Computed values

Crystal	Space group	System	Method	Result
triclinic Pt3PdCoNiSi3Ge3	#1	m/n superlattice, m = 2, n = 2	r²SCAN	mean Ge–neighbor distance (6 nearest neighbors) 2.561 Å
monoclinic ordered CoSi0.5Ge0.5	#12	m/n superlattice, m = 2, n = 2	r²SCAN	mean Ge–neighbor distance (6 nearest neighbors) 2.367 Å; mean Si–neighbor distance (6 nearest neighbors) 2.390 Å